Q: What does ωB97M-V/SMD//B3LYP-D4 give for the first transition state of Al-O bond breaking in the wet etching of Al2O3 by aqueous HF2⁻ (cluster model AlCl2(H2O)-OAl(OH)2(H2O)) (3 further explicit waters, etchant at 1 mol/L, a path on which the metal first binds the new group; at this point: Al-F forms and H transfer)?
A: The WBI(Al–O_leaving) is 0.37, the central Al atomic charge (IAO) is 1.22 e, the IAO charge on the leaving O is -0.89 e and the Wiberg bond index (WBI) for the incipient Al–F bond is 0.12.

Task: estimate the ωB97M-V/SMD//B3LYP-D4 result for Al(OH)F(H2O)-OAl(OH)2(H2O) dissolved in water (dash indicates the target bond, before onset of attack).
Answer: WBI(Al–O_leaving) 0.42, central Al atomic charge (IAO) 1.63 e, IAO charge on the leaving O -0.90 e, HOMO energy -11.064 eV and lowest unoccupied MO energy (orbital may be spatially diffuse) 0.418 eV

Task: estimate the ωB97M-V/SMD//B3LYP-D4 result for the second transition state (TS2) in the mechanism by which HCl cleaves the Al–O bond of AlCl2(H2O)-OAl(OH)2(H2O) (a cluster representing Al2O3) in water (3 further explicit waters, etchant at 1 mol/L, its parts already together, a path on which the metal first binds the new group; at this point: Al-O breaks).
Answer: WBI(Al–O_leaving) 0.08, central Al atomic charge (IAO) 1.08 e and IAO charge on the leaving O -0.97 e